First-principles data

## amorphous InGaZnO4 of low density (5.24 g/cm³), Ga atom (bonded to 4 O; 3.63 Å from the defect) at interstitial H (charge -1; as a hydroxyl; nearest metals In at 2.5 Å, In at 2.7 Å, Zn at 2.8 Å, In at 2.8 Å and In at 3.1 Å)
LAK on r2SCAN geometries results
remark: such values missed their lab check; a learned potential made the glass; metals trap two of the electrons, and in HSE06 such forms are almost never as stable as charge +1; includes a lasting rearrangement of the glass
quadrupole interaction constant C_Q of the ⁷¹Ga nucleus: 17.5 MHz